Computed values

Calculations on one H2O molecule in Hf2Si2O5N2 (amorphous) (at one cell's bottleneck, in a ring of 2 Hf, 4 Si, 1 N and 5 O atoms, centred 1.72 Å from the nearest atom of the undisturbed glass, closest contact H to O 1.38 Å) with PBE0-D3(BJ) on r2SCAN+rVV10 geometries (remark: not checked against measurements; a learned potential made the glass; for the intact gas, which may also react with the glass) yield an activation energy for permeation, from the gas phase to the top of the easiest path through the glass of 0.89 eV and a diffusion energy barrier ΔE_diff (top of the easiest pathway through the glass, with the lowest-energy site as zero) of 1.69 eV.

Calculations on a Zn atom (bonded to 4 O; 2.84 Å from the defect) at an O vacancy (charge 0; the missing O was bonded to 1 Ga and 3 Zn; nearest metals Zn at 1.4 Å, Ga at 1.7 Å, Zn at 2.5 Å, Zn at 2.7 Å and Zn at 2.8 Å) in Ga-Zn-O in the amorphous phase (Ga:Zn at. ratio 1:2) with HSE06 on r2SCAN geometries (remark: such values missed their lab check; a learned potential made the glass) yield a ⁶⁷Zn NQCC (C_Q) of -18.5 MHz.

Calculations on electron-impact dissociative ionization of gaseous SiCl3(hmds) to neutral SiCl3 and a rearranged hmds⁺ cation, with 2 electrons leaving (hmds: bis(trimethylsilyl)amido) with ωB97M-V//ωB97X-D3(BJ) (remark: not checked against measurements) yield a thermodynamic energy threshold E_thr at 0 K of 10.48 eV.

Calculations on the intermediate in the aqueous cleavage of the Si-O bond of Si(CH3)2(OH)-OH (a cluster model of a low-k organosilicate) by acid hydrolysis with H3O⁺ (3 further explicit waters, etchant at 1 mol/L, associative path; at this point: adduct) with ωB97M-V/SMD//B3LYP-D4 yield a Wiberg bond index of the Si–O bond to the leaving group of 0.40, a partial charge on the central Si from IAO population analysis of 1.66 e and an IAO atomic charge on the departing O atom of -0.69 e.

With ωB97X-D3(BJ), we obtain for the homogeneous gas-phase protolytic reaction between SiH2Cl2 and CH3C(O)OH producing SiH2ClOC(CH3)(O) and HCl a Si–Cl bond distance (reacting bond, first reactant) of 2.04 Å, a Mayer's bond order for the reacting silicon-chlorine bond in the first-listed reactant of 1.18, a first reactant's Hirshfeld charge on silicon of 0.35 e, a reacting H-O bond distance in reactant 2 of 0.97 Å and a Mayer bond order in reactant 2 of the H–O bond involved in the reaction of 0.95.

Calculations on TiSi2 in Cmcm (C49 structure, axes a < c < b, uniaxial tension along [001], other stresses relaxed) with DFT (PBEsol) (remark: not checked against measurements; in r2SCAN an instability sets in before the peak) yield an engineering tensile strain at peak stress of 17.5 %.

Calculations on the Mo adatom on the Si-terminated (101) surface of C11b MoSi2 (most stable termination, unreconstructed) with r2SCAN meta-GGA (remark: this method missed its lab check on pure metals' adatoms; a lower path may exist; this ideal face wouldn't be stable in equilibrium) yield an activation energy for migration across [010] of 1.65 eV.

Calculations on an ordered alloy with Ga on 1 of 16 Ge sites in Ge in Fd-3m (neutral Ge15Ga cell of symmetry F-43m, in shear on (111) along [11-2], other stresses relaxed) with r2SCAN meta-GGA yield a separation of the germanium–gallium neighbours most extended by the load when sheared to 17.5% strain of 2.469 Å, a separation of the germanium–gallium neighbours most extended by the load when sheared to 21% strain of 2.483 Å, a separation of the germanium–gallium neighbours most extended by the load when sheared to 24.5% strain of 2.501 Å, a separation of the germanium–gallium neighbours most extended by the load when sheared to 28% strain of 2.517 Å, a separation of the germanium–gallium neighbours most extended by the load when sheared to 31.5% strain of 2.535 Å and a separation of the germanium–gallium neighbours most extended by the load when sheared to 35% strain of 2.552 Å.

With rev-vdW-DF2//r2SCAN+rVV10, we obtain for the ligand transfer F* + SiCl2(CH3)2 → Cl* + SiFCl(CH3)2, which hands Cl to a top Al atom (originally bonded to 5 F) on α-AlF3(11-20) (1.39 nm² cell) (remark: not checked against measurements) an energy of adsorption before the reaction step (negative if bound) of -0.94 eV, an energy of reaction between the separated reactants and the separated products of -0.15 eV, a reaction energy from the separated reactants to the adsorbed products, before desorption of -0.84 eV and an E_des(product) of 0.69 eV.

With RPBE + defect scattering theory, we obtain for chlorine displaced off-center from the aluminum lattice site in Al6Re in Cmcm (8g Wyckoff site of Al) (remark: not checked against measurements; only the initial slope, as a whole at.% may add far less) a direction-averaged residual resistivity per atomic percent in the dilute limit of 99.7 μΩ cm per at.%.

Calculations on SiMe3Cl adsorbed on bare rutile GeO2(110) (coverage 0.93 × 10¹⁴ cm⁻², molecular state) with r2SCAN+rVV10 (remark: at best metastable, as a reacted form is lower in r2SCAN+rVV10) yield a Q_Bader(adsorbate), net of 0.13 e and a VL shift upon adsorption of -1.31 eV.

With HSE06 hybrid DFT, we obtain for a Ge vacancy near the interface of SiO2 on Si0.5Ge0.5(001) strained to Si (3.3 Å into the Si0.5Ge0.5 from interface 2, at a site bonded to 2 Ge + 2 Si) (remark: one site in one model; one charge is only metastable; a nearby site is lower; a lower state of another sort isn't counted; includes a wider rearrangement of the stack; its rebonding leaves an atom further out short of a bond; not converged with the cell's size; this method missed its lab check) a thermodynamic charge transition level ε(-1/-2) referenced to the Si0.5Ge0.5 valence band maximum of 1.21 eV, a depth of the (-1/-2) level below the Si0.5Ge0.5 conduction band minimum of -0.47 eV, an ε(-1/-2) − E_VBM, a-SiO2 of 5.89 eV and a CTL (-1/-2) depth below the a-SiO2 CBM of 1.58 eV.

With r2SCAN+rVV10 + transition-state theory with a kT/h prefactor, we obtain for a non-defective Si-O bond near the SiO2-on-Si0.75Ge0.25(001) interface (Si0.75Ge0.25 strained to Si) (0.8 Å into the amorphous SiO2 from interface 1, total charge 0, reaction: Si-O + NH3 → Si-NH2 + H-O) (remark: one path at one site in one model; may include a change elsewhere in the stack; not checked against measurements) a log10 of the ZPE-corrected forward rate constant in s⁻¹ at 125 °C of -14.6, a log10 of the ZPE-corrected forward rate constant in s⁻¹ at 400 °C of -3.1, a log10(k_rev/s⁻¹) with zero-point energy correction at 125 °C of 9.3 and a log10(k_rev/s⁻¹) with zero-point energy correction at 400 °C of 11.0.

Calculations on N2H4* decomposition to NH2NH* and H* on the (211) face of iridium carrying 1.6 acetylacetonate groups per square nanometer (1.82 nm² cell, acac: acetylacetonate) with harmonic transition-state theory on rev-vdW-DF2 (remark: this method missed its lab check on clean surfaces' barriers; the layer rearranges into a higher form than its reference, and a lower one may exist; the layer has a lower arrangement that the search missed; the layer rearranges into a lower form than its reference; the search may have missed a lower arrangement of the layer) yield a base-10 logarithm of the forward reaction rate constant in s⁻¹ at 200 °C of 7.0, a base-10 logarithm of the forward reaction rate constant in s⁻¹ at 300 °C of 8.1, a base-10 logarithm of the forward reaction rate constant in s⁻¹ at 400 °C of 8.9 and a log10 of the reverse rate coefficient in s⁻¹ per surface site at 300 °C, for unit coverages of the reacting species of 3.9.

Calculations on the reaction HBr* → Br* + H* on Al-terminated γ-TiAl(110) precovered with 7.3 Br per nm² (lateral cell area: 1.37 nm²) with optB88-vdW//rev-vdW-DF2 (remark: not checked against measurements; the surface itself rearranges; an adsorbed state may be short-lived; the layer has a lower arrangement that the search missed; may include a further rebuilding of the surface) yield a reaction energy relative to isolated adsorbed species, without coadsorbate interactions of -1.97 eV.

Calculations on TiF2 on Al3Ti(110) with Al termination and an C precoverage of 10.7 per nm² (lateral cell area: 1.4 nm²) with r2SCAN+rVV10//rev-vdW-DF2 (remark: the same calculation in rev-vdW-DF2 missed its lab check on clean surfaces; the surface itself rearranges; the layer rearranges into a lower form than its reference; an adsorbed state may be short-lived; the layer has a lower arrangement that the search missed; may include a further rebuilding of the surface) yield a reaction energy of formation from solid titanium, gaseous HF and gaseous H2 of -6.67 eV and a weakening of adsorption relative to the clean surface (positive if weaker) of -2.64 eV.

Calculations on an H atom (of a hydroxyl; nearest O at 0.983 and 1.89 Å; its O has In at 2.25 Å (which has 6 O), In at 2.27 Å (6 O), In at 2.28 Å (6 O)) at interstitial H (charge +1; as a hydroxyl; nearest metals In at 2.8 Å, In at 2.9 Å, In at 2.9 Å, In at 3.0 Å and In at 3.0 Å) in amorphous In-Ga-Zn oxide (In:Ga:Zn = 10:1:1) with HSE06 on r2SCAN geometries (remark: such values missed their lab check, which had only other elements; a learned potential made the glass; includes a lasting rearrangement of the glass) yield a ²H QCC (C_Q) of 0.243 MHz and an electric-field-gradient (EFG) asymmetry η of 0.00.

Calculations on a Nb atom occupying a Hf lattice site paired with a Zr atom occupying a Hf lattice site in m-HfO2 (charge -1, spin 1, about C1 symmetry, nucleus: O with 3 Hf at 2.13 to 2.21 Å and 1 Nb at 2.22 Å, 2.22 Å from the atom with the most spin) with HSE06 hybrid DFT yield a smallest-magnitude principal value of the ¹⁷O hyperfine tensor of 1.64 MHz, a ¹⁷O principal hyperfine coupling constant (middle by magnitude) of -1.84 MHz, an oxygen-17 hyperfine interaction tensor eigenvalue farthest from zero of 4.64 MHz and a core contribution to the ¹⁷O Fermi contact term of 1.17 MHz.

Calculations on AlN(0001) with a 3:4 F:top-layer Al ratio, after substitution of 6.0 N nm⁻² by 3 F apiece (A = 1.00 nm² per surface cell) with r2SCAN+rVV10 (remark: a rebuilt layer, which a real surface needn't reach; from a provisional projection; the polar slab has an unscreened field) yield a bond-averaged F–Al ICOHP for added F with 2-fold Al coordination and at least one bonded Al more than 0.6 Å above it of -5.13 eV and a mean F–Al bond index ICOBI for added F located more than 0.6 Å below the topmost of its 2 bonded Al of 0.37.

With LAK on r2SCAN geometries, we obtain for an O atom (bonded to 1 In and 2 Ga; 3.19 Å from the defect) at an O vacancy holding one H (charge -1; as H on metal; the missing O was bonded to 2 Ga; nearest metals Ga at 1.4 Å, Ga at 1.7 Å, Ga at 2.6 Å, In at 2.9 Å and In at 3.5 Å) in amorphous In-Ga oxide (In:Ga = 1:2) (remark: such values missed their lab check; a learned potential made the glass; metals trap two of the electrons, and in HSE06 such forms are almost never as stable as charge +1) a nuclear quadrupole coupling constant C_Q of ¹⁷O of 4.99 MHz.

Calculations on BeTe in F-43m (fully relaxed (111)[-1-12] shear deformation) with DFT (PBEsol) yield a shear component of the Cauchy stress at an imposed shear strain of 1.4% of 0.49 GPa, a shear component of the Cauchy stress at an imposed shear strain of 3.5% of 1.26 GPa, a shear component of the Cauchy stress at an imposed shear strain of 7% of 2.63 GPa, a shear component of the Cauchy stress at an imposed shear strain of 10.5% of 4.07 GPa, a shear component of the Cauchy stress at an imposed shear strain of 14% of 5.54 GPa and a shear component of the Cauchy stress at an imposed shear strain of 17.5% of 6.99 GPa.

Calculations on a Hf atom occupying a Si lattice site paired with a K interstitial defect in α-quartz SiO2 (minimum-energy configuration at every charge state) with r2SCAN meta-GGA (remark: depends on the cell's size; not checked against measurements) yield a lowest principal value of the defect elastic dipole, q = +1, Fermi energy at the valence-band maximum (expansion positive) of 4.7 eV, an elastic dipole P_mid (intermediate eigenvalue, positive for outward expansion of the crystal), charge +1, EF = VBM of 11.0 eV and a highest elastic dipole principal value for the defect with charge +1, Fermi level at the top of the valence band (expansion positive) of 20.2 eV.

Calculations on the O atom (of those within 4 Å) whose 1s level changes most at interstitial H (charge -1) in amorphous oxide with a metal composition of In:Ga:Zn = 3:1:1 with HSE06 ΔSCF on r2SCAN geometries (remark: not checked against measurements; a learned potential made the glass; without the cell's charged background, about 0.2 eV higher per unit of positive charge; some sites aren't minima in HSE06; some sites include a lasting rearrangement of the glass; most sites probably have a lower form) yield a mean shift in O 1s core-electron binding energy (ΔCEBE) across the 5 sites whose first coordination shell is 4 In, measured from the O average in the defect-free film of -0.61 eV, a mean core-level binding-energy shift ΔEB of O 1s (3 sites bonded to 1 In and 2 Ga, zero at the O average of the defect-free film) of 0.00 eV and an O 1s BE shift vs. the defect-free film's O mean (average of the 3 sites with 1 In, 1 Ga, and 1 Zn nearest neighbors) of -0.34 eV.

Calculations on H loss from cyclo[CCCHCHCH]* to the surface, giving cyclo[CCCCHCH]* + H*, on Si/Ti-terminated Ti5Si3(0001) with rev-vdW-DF2 (remark: this method missed its lab check; the program warned about an electronic state) yield a forward barrier Ea,fwd, referenced to the adsorbed reactant of 1.29 eV.

Calculations on Li on Y's site in rhombohedral YOF in R-3m (in the growth that favours it most, with chemical potentials relative to the elements of -2.85 eV for Li and -8.04 eV for Y) with r2SCAN with HSE06 band edges (remark: not checked against measurements) yield an E_f(q = 0, EF = E_VBM) of 3.81 eV, an E_f(q = -1, EF = E_VBM) of 5.87 eV, an E_f(q = -2, EF = E_VBM) of 7.47 eV and a formation energy for EF in the middle of the band gap of 0.83 eV.

Calculations on the reaction Ge2H6(g) + Cl* → GeH3* + GeH3Cl(g) (exchange with a surface group; the two bonds swap partners) at a surface Sn atom next to Ge on Cl-covered Ge(001)-2×1 (lateral cell area of 2.56 nm²) with transition-state theory on RPBE//r2SCAN+rVV10 (remark: not checked against measurements; other bonds change too; this method's largest rise lies between other states) yield a log10(rate/s⁻¹) per free site from the gas at 1 Torr, 300 °C of -14.1, a log10(rate/s⁻¹) per free site from the gas at 1 Torr, 400 °C of -11.6 and a log10(rate/s⁻¹) per free site from the gas at 1 Torr, 500 °C of -9.7.

With r2SCAN meta-GGA, we obtain for a F atom occupying an O lattice site in wurtzite BeO in P6_3mc (spin-polarized, total moment 1 μB at charge state 0 and 0 μB at charge state -1) (remark: one charge is never the lowest (negative U); such barriers missed their lab check, and real ones can be far lower) a classical barrier for electron capture at charge state 0 (configuration-coordinate diagram) of 0.03 eV, an Eb (Marcus), electron capture, q = 0 of 0.02 eV and a Marcus-theory energy barrier to hole capture, initial charge -1 of 2.06 eV.

Calculations on anatase TiO2 with 1 C for Ti in 16 formula units (stress-free, space group P1) with r2SCAN+rVV10 (remark: not checked against measurements) yield a shortest crystallographic axis length of 3.769 Å, a length of the second-longest cell vector of 3.796 Å, a length of the longest cell axis of 9.492 Å, a V/Z of 33.95 Å³ and a maximum deviation of the atoms from their ideal crystallographic positions of 1.14 Å.

With PBEsol on r2SCAN+rVV10 geometries, we obtain for an MFM capacitor at V = 0 (film: Pca21 Hf0.5Zr0.5O2 (001), both electrodes: TaN (111) with Ta termination) (8 cation planes thick, ordered alloy, rock-salt TaN strained to fit the film, abrupt single-domain model, polarization counted from cubic fluorite, with 1/2 O added for each outermost cation at its top interface, at the top electrode) (remark: the same calculation in r2SCAN+rVV10 missed its lab check; an electrode reconstructed; includes any change in the interface's bonding) a change in the interfacial barrier EC − EF on ferroelectric switching (P away from minus toward the electrode) of -0.39 eV.

Calculations on an O atom (bonded to 3 Ga at 1.85 to 1.95 Å) in amorphous Ga-Zn oxide (Ga:Zn = 5:1) (defect-free, quenched sample 3) with LAK on r2SCAN geometries (remark: such values missed their lab check; a learned potential made the glass) yield a nuclear quadrupole coupling constant C_Q of ¹⁷O of 4.58 MHz.

Calculations on Cl on C's site in 3C-SiC in F-43m (charge +2, 1 unpaired electron, no free-carrier scattering, 1e20 defects/cm³) with r2SCAN + T-matrix and Boltzmann transport (remark: this method missed its lab check on dopants that give free carriers; the defect's scattering is probably a little low; leaves out scattering by the defect's spin or reorientation; may not be converged in the phonon mesh) yield a LTC at 300 K with the defect modelled solely by changes in interatomic force constants of 264 W/m·K.

Calculations on a shorted capacitor of polar (Pca21) Hf0.5Zr0.5O2 (111) between Pt(111) electrodes (6 cation planes thick, ordered alloy, fcc Pt strained to fit the film, abrupt single-domain model, polarization counted from cubic fluorite, with 1/2 H added for each outermost cation at its top interface, polarized away from the top interface, planes counted from the interface that the polarization points away from) with r2SCAN+rVV10 (remark: not checked against measurements) yield a Fermi-level density of states of cation layer 1 of 0.024 per eV per cation, a Fermi-level density of states of cation layer 2 of 0.0014 per eV per cation, a Fermi-level density of states of cation layer 3 of 8.6e-05 per eV per cation, a Fermi-level density of states of cation layer 4 of 0.00017 per eV per cation, a Fermi-level density of states of cation layer 5 of 0.0028 per eV per cation and a Fermi-level density of states of cation layer 6 of 0.039 per eV per cation.